Calculations on randomly placed Sb atoms on Ir sites in Ir (space group #225) (12.0 defects per 100 lattice sites) with DFT-PBEsol yield a typical distance from Sb to the nearest Sb of 3.07 Å, a typical distance from Sb to the nearest Ir of 2.67 Å and a typical distance from Ir to the nearest Ir of 2.68 Å.